With r²SCAN, we obtain for Ru self-diffusion along the (11-23)[1-100] symmetric tilt grain boundary in hcp Ru (remark: this method missed its lab check) a Ru monovacancy formation energy of 1.62 eV and a SIA formation energy of Ru of 1.73 eV.